Task: estimate the r2SCAN ΔSCF on r2SCAN+rVV10 geometries result for a surface Rh atom (bonded to H and 9 Rh, and to Si of the adsorbate; 0.1 Å above the adsorbate-free surface's top heavy atom) beside the adsorbed product of the step SiH2Cl* → SiH2* + Cl* (earlier: SiH2Cl2 dissociates at its bond to Cl) on uncovered (111) face of rhodium (adsorbate coverage of 1.01 per nm²) (remark: its lab check passed, but had no case like this; the product may have lower forms).
Answer: core-level Rh 3d5/2 binding energy (from the Fermi level, calibrated to one measured line) 307.10 eV, core-level Rh 3d5/2 binding-energy shift (relative to the substrate's own line) -0.12 eV, initial-state part of the Rh 3d5/2 shift (relative to the substrate's own line) -0.39 eV and final-state (screening) part of the Rh 3d5/2 shift (relative to the substrate's own line) 0.27 eV